Simulation summary

| Crystal | Space group | System | Functional | Result |
|---|---|---|---|---|
| BrCl3Na4 | P4/mmm | cell parameters taken from Ag4Cl3Br | GGA-PBEsol | mean distance to the nearest neighbour 2.910 Å; mean distance from the Na site to its first shell of neighbours 3.049 Å |
| Nb2PdS4Se2 | - | 2D slab | GGA-PBE | mean distance to the nearest neighbour 2.448 Å; height between the outermost atoms 3.650 Å; lattice constant a 3.310 Å; lattice constant b 18.61 Å; mean distance from the Nb site to its 7 nearest neighbours 2.574 Å |
| Hf2VN3 | P-3m1 | +2.4% biaxial strain in the (11-20) plane, other dimensions held | r²SCAN | mean distance to the nearest neighbour 2.186 Å; shortest distance from V to its first shell of neighbours 2.035 Å; longest distance from V to its first shell of neighbours 2.420 Å |
| titanium tantalum oxide (TiTaO4) | Cmmm | +1% equibiaxial strain in (100), other strain components zero | GGA-PBEsol | mean distance to the nearest neighbour 2.008 Å; shortest distance from Ti to its first shell of neighbours 1.996 Å; longest distance from Ti to its first shell of neighbours 2.048 Å |
| vanadium cadmium nitride (V3CdN) | Pm-3m | cell parameters taken from Ni3CdN | GGA-PBE | mean distance to the nearest neighbour 2.090 Å; mean distance from the V site to its 2 nearest neighbours 1.930 Å |
| cadmium zinc sulfide (Cd3ZnS4) | Cm | +2.4% [100] uniaxial strain, lateral dimensions fixed | r²SCAN | mean distance to the nearest neighbour 2.460 Å; shortest distance from Cd to its first shell of neighbours 2.523 Å; longest distance from Cd to its first shell of neighbours 2.594 Å |
| α-diplatinum silicide | - | +1% equibiaxial strain in (001), other strain components zero | GGA-PBEsol | mean distance to the nearest neighbour 2.479 Å; shortest distance from Pt to its first shell of neighbours 2.479 Å; longest distance from Pt to its first shell of neighbours 2.972 Å |
| ScB2N3 | Fmm2 | on the lattice of AlB2N3 | r2SCAN+rVV10 | mean distance to the nearest neighbour 1.490 Å; mean distance from the Sc site to its 3 nearest neighbours 1.977 Å |